Computed values

Formula, Space group, Case, Functional, Remark, Result, experiment
trigonal In2GaTe3, "P-3m1, no. 164", "neutral V_In, 24-atom host supercell, chemical potentials taken from the elemental phases", DFT (PBEsol), doubtful, energy of formation 0.40 eV, -
monoclinic CuNCO, "P21/m, no. 11", -, HSE06+D3(BJ), -, strong-absorption edge at α = 10 × 10⁴ cm⁻¹ 3.908 eV; reflectivity at 589 nm 15.23 %; n(589 nm) 2.280; optical constant k at λ = 589 nm 0.000; n(193 nm) 1.718; optical constant k at λ = 193 nm 1.424, -
tetragonal Y8Ge5Sn, "I-4, no. 82", "As_Ge (site 1 of 2), substituted fraction x = 1/10", DFT-LDA, -, D(E) averaged from about 0.4 eV below to about 0.4 eV above EF 0.553 states/eV per atom, -
monoclinic Cs2K2OsO4, "C2/m, no. 12", "(010) face, 12.8 Å thick", DFT (r2SCAN), -, E_vac − E_CBM 1.99 eV, -
Fe3Pt4Ni2, C2/m, "(100) surface, 3.9 Å film", DFT (r2SCAN), -, magnetic moment per atom 1.57 μB/atom, -
tetragonal CaSc4Ga5, "P4/mmm, no. 123", "(101) face, 9.9 Å thick", hybrid DFT (HSE06), -, D(E) averaged from about 0.2 eV below to about 0.2 eV above EF 0.396 states/eV per atom, -
fluorite-type PtAl2, "Fm-3m, no. 225", "Mo_Pt, substituted fraction x = 1/16", DFT (PBEsol), -, substitutional energy 4.35 eV, -
hexagonal InGaO3, P63/mmc, "V substituting for Ga, 1 in 6", r2SCAN0, doubtful, calculated largest energy gap near the Fermi level 3.135 eV, "undoped InGaO3 (β-Ga2O3 type, C2/m): band gap = 3.3 eV (approximate)"